Calculated properties

formula & space group & system & functional & remark & electronic DOS in a window of about ±0.2 eV centered on the Fermi energy [states/eV per atom] \\
\hline
W2Ta & P-3m1, trigonal & (10-10) surface plane, 7.9 Å thick layer & PBEsol & - & 0.980 \\
HfSnTe3S & Pm & sheet, 2 layers & r2SCAN+rVV10 & doubtful & 0.204 \\
SrAlGe & P-6m2, hexagonal & (11-20) surface plane, 8.6 Å thick layer & r2SCAN+SOC & - & 0.445 \\
AlCu & - & film with its surfaces parallel to the (001) planes, film thickness ~13 Å, plane indexed on the ordered lattice, Ag replacing the outermost Cu atoms & PBE & - & 0.301 \\
theta-Al2Cu & I4/mcm & (101) surface, 9.5 Å film & PBEsol & - & 0.399 \\
Ni2InSb & Pmn21, orthorhombic & (100) surface plane, 5.8 Å thick layer & PBE & - & 0.727 \\
ZrN & - & (10-10) film, about 8 Å thick & r2SCAN & - & 0.354 \\
In & I4/mmm & (110) surface, 14.6 Å film & r2SCAN & - & 0.371 \\